Simulation summary

When NbAu₄Zn in No. 123 is calculated with r2SCAN (remark: metallic, and in good metals electrons carry most of the heat), the bulk modulus divided by modulus of rigidity is 4.50, the vl is 3.61 km s⁻¹, the shear wave velocity is 1.49 km s⁻¹, the average acoustic velocity is 1.69 km s⁻¹, the ΘD is 196 K and the amorphous limit of the lattice thermal conductivity is 0.56 W/(m·K).
We ran r2SCAN on LAMOX in No. 1 and found that its bulk modulus divided by modulus of rigidity is 2.66, its vl is 4.20 km s⁻¹, its shear wave velocity is 2.10 km s⁻¹, its average acoustic velocity is 2.36 km s⁻¹, its ΘD is 288 K and its amorphous limit of the lattice thermal conductivity is 0.79 W/(m·K).
When InRhIrO₆ in No. 163 is calculated with r2SCAN (remark: metallic, and in good metals electrons carry most of the heat), the bulk modulus divided by modulus of rigidity is 2.71, the vl is 5.73 km s⁻¹, the shear wave velocity is 2.85 km s⁻¹, the average acoustic velocity is 3.20 km s⁻¹, the ΘD is 422 K and the amorphous limit of the lattice thermal conductivity is 1.2 W/(m·K).
When LaAuS₂ in No. 7 is calculated with r2SCAN+rVV10, the bulk modulus divided by modulus of rigidity is 3.52, the vl is 2.91 km s⁻¹, the shear wave velocity is 1.32 km s⁻¹, the average acoustic velocity is 1.49 km s⁻¹, the ΘD is 146 K and the amorphous limit of the lattice thermal conductivity is 0.34 W/(m·K).